a-Ga-Zn-O (cation ratio Ga:Zn = 1:1), Zn atom (neighbours O at 1.91, 2.07, 2.21 and 2.24 Å; H at 1.68 Å; nearest metal Zn at 2.64 Å; 1.68 Å from the defect) at interstitial H (charge -1; as H on metal; nearest metals Zn at 1.7 Å, Zn at 1.7 Å, Ga at 2.6 Å, Ga at 3.0 Å and Zn at 3.4 Å) by r2SCAN ΔSCF (remark: not checked against measurements; a learned potential made the glass; the structure isn't a minimum in HSE06; usually not the lowest form at this charge; without the cell's charged background, about 0.2 eV higher per unit of positive charge) → ΔBE(Zn 2p) relative to the Zn mean in the defect-free film 0.19 eV
a-In-Zn-O (cation ratio In:Zn = 1:5), Zn atom (neighbours O at 1.81, 1.90 and 1.94 Å; nearest metal Zn at 2.70 Å; 2.26 Å from the defect) at interstitial H (charge +1; as a hydroxyl; nearest metals Zn at 2.3 Å, Zn at 2.4 Å, Zn at 2.6 Å, Zn at 2.7 Å and Zn at 2.8 Å) by HSE06 ΔSCF on r2SCAN geometries (remark: not checked against measurements; a learned potential made the glass; includes a lasting rearrangement of the glass; without the cell's charged background, about 0.2 eV higher per unit of positive charge) → ΔBE(Zn 2p) relative to the Zn mean in the defect-free film 0.42 eV
a-In-Zn-O (cation ratio In:Zn = 1:1), Zn atom (neighbours O at 1.92, 1.94 and 1.95 Å; H at 1.65 Å; nearest metal In at 2.90 Å; 1.65 Å from the defect) at an O vacancy holding one H (charge +1; as H on metal; the missing O was bonded to 3 In and 1 Zn; nearest metals Zn at 1.8 Å, In at 2.2 Å, In at 2.3 Å, In at 2.8 Å and In at 2.9 Å) by HSE06 ΔSCF on r2SCAN geometries (remark: not checked against measurements; a learned potential made the glass; without the cell's charged background, about 0.2 eV higher per unit of positive charge) → ΔBE(Zn 2p) relative to the Zn mean in the defect-free film 0.50 eV
a-Ga-Zn-O (cation ratio Ga:Zn = 1:5), Zn atom (neighbours O at 1.95, 1.98, 1.99 and 2.09 Å; nearest metal Zn at 2.81 Å; 2.42 Å from the defect) at interstitial H (charge +1; as a hydroxyl; nearest metals Zn at 2.4 Å, Zn at 2.5 Å, Zn at 2.5 Å, Zn at 2.6 Å and Zn at 2.6 Å) by LAK ΔSCF on r2SCAN geometries (remark: not checked against measurements; a learned potential made the glass; without the cell's charged background, about 0.2 eV higher per unit of positive charge) → ΔBE(Zn 2p) relative to the Zn mean in the defect-free film 0.47 eV
a-InGaZnO4 model prepared by cooling at 3 K/ps, Zn atom (neighbours O at 1.92, 1.93, 2.01 and 2.04 Å; nearest metal Ga at 2.83 Å), non-defective cell, melt-quench realization 6 by r2SCAN ΔSCF (remark: not checked against measurements; a learned potential made the glass) → ΔBE(Zn 2p) relative to the Zn mean in the defect-free film -0.19 eV
a-In-Zn-O (cation ratio In:Zn = 1:3), Zn atom (neighbours O at 1.97, 1.99 and 2.03 Å; H at 1.59 Å; nearest metal Zn at 2.75 Å; 1.59 Å from the defect) at an O vacancy with one H 3.9 Å away (charge -1; as H on metal; the missing O was bonded to 1 In and 3 Zn; the metals nearest to the vacant site are Zn at 1.5 Å, Zn at 1.7 Å, Zn at 1.8 Å, Zn at 2.6 Å and Zn at 2.9 Å) by LAK ΔSCF on r2SCAN geometries (remark: not checked against measurements; a learned potential made the glass; metals trap two of the electrons, and in HSE06 such forms are almost never as stable as charge +1; without the cell's charged background, about 0.2 eV higher per unit of positive charge) → ΔBE(Zn 2p) relative to the Zn mean in the defect-free film -0.12 eV
amorphous In-Ga-Zn-O (In:Ga:Zn = 2:1:3), random atom, pristine by LAK ΔSCF on r2SCAN geometries (remark: not checked against measurements; a learned potential made the glass) → mean Zn 2p core-level binding-energy shift over 14 sites (relative to the Zn mean in the defect-free film) 0.11 eV, Zn 2p chemical shift with respect to the average Zn 2p binding energy in the defect-free film, lowest of 14 sites -0.29 eV, maximum ΔE_B(Zn 2p) over 14 sites, referenced to the mean for Zn in the defect-free film 0.90 eV, 1σ spread of the Zn 2p core-level binding-energy shift over 14 sites 0.30 eV, average Zn 2p chemical shift for zinc bonded to 4 O (11 sites, relative to the mean zinc binding energy in the defect-free film) 0.16 eV, average Zn 2p chemical shift for zinc bonded to 5 O (3 sites, relative to the mean zinc binding energy in the defect-free film) -0.10 eV
amorphous In-Ga-Zn-O (In:Ga:Zn = 1:3:6), Zn atom (neighbours O at 1.89, 1.98, 2.01 and 2.48 Å; nearest metal Ga at 2.90 Å; 3.95 Å from the defect) at interstitial H (charge +1; as a hydroxyl; nearest metals Ga at 2.4 Å, Zn at 2.6 Å, Zn at 2.6 Å, Ga at 2.8 Å and Zn at 3.1 Å) by HSE06 ΔSCF on r2SCAN geometries (remark: not checked against measurements; a learned potential made the glass; without the cell's charged background, about 0.2 eV higher per unit of positive charge) → ΔBE(Zn 2p) relative to the Zn mean in the defect-free film 1.04 eV
a-Ga-Zn-O (cation ratio Ga:Zn = 1:2), Zn atom (with a share of the trapped electrons; neighbours O at 1.93, 1.98 and 2.08 Å; nearest metal Zn at 2.43 Å; 1.8 Å from the defect) at an O vacancy (charge 0; the missing O was bonded to 1 Ga and 3 Zn; nearest metals Zn at 1.4 Å, Zn at 1.8 Å, Zn at 1.8 Å, Ga at 3.2 Å and Zn at 3.2 Å) by r2SCAN ΔSCF (remark: not checked against measurements; a learned potential made the glass; includes a lasting rearrangement of the glass) → ΔBE(Zn 2p) relative to the Zn mean in the defect-free film -0.07 eV
a-In-Zn-O (cation ratio In:Zn = 1:2), Zn atom (neighbours O at 1.98, 1.99, 2.17 and 2.20 Å; H at 1.67 Å; nearest metal Zn at 2.92 Å; 1.67 Å from the defect) at interstitial H (charge -1; as H on metal; nearest metals Zn at 1.7 Å, Zn at 2.0 Å, In at 2.0 Å, In at 2.8 Å and Zn at 3.3 Å) by LAK ΔSCF on r2SCAN geometries (remark: not checked against measurements; a learned potential made the glass; it may ionize in a larger cell; usually not the lowest form at this charge; without the cell's charged background, about 0.2 eV higher per unit of positive charge) → ΔBE(Zn 2p) relative to the Zn mean in the defect-free film -0.28 eV